{"compound": "Zr2TaTe6", "space_group": "C2/m", "method": "r2SCAN+D3(BJ)", "shortest Zr–neighbor distance in the first coordination shell [angstrom]": 2.883, "first-shell Zr bond distance (max.) [angstrom]": 2.896}
{"compound": "Ge2ZrF8", "space_group": "C2/m", "method": "r2SCAN+rVV10", "shortest Zr–neighbor distance in the first coordination shell [angstrom]": 2.016, "first-shell Zr bond distance (max.) [angstrom]": 2.036}
{"compound": "ZrS3", "space_group": "P21/m", "method": "HSE06+D3", "shortest Zr–neighbor distance in the first coordination shell [angstrom]": 2.595, "first-shell Zr bond distance (max.) [angstrom]": 2.715}
{"compound": "ordered Hf1.5Zr0.5C", "space_group": "Pm", "method": "r2SCAN", "shortest Zr–neighbor distance in the first coordination shell [angstrom]": 2.307, "first-shell Zr bond distance (max.) [angstrom]": 2.317}
{"compound": "ZrTa6C7", "space_group": "C2/m", "method": "r2SCAN", "shortest Zr–neighbor distance in the first coordination shell [angstrom]": 2.292, "first-shell Zr bond distance (max.) [angstrom]": 2.299}
{"compound": "Zr4HfTaMo2C8", "space_group": "C2/m", "method": "r2SCAN", "shortest Zr–neighbor distance in the first coordination shell [angstrom]": 2.300, "first-shell Zr bond distance (max.) [angstrom]": 2.337}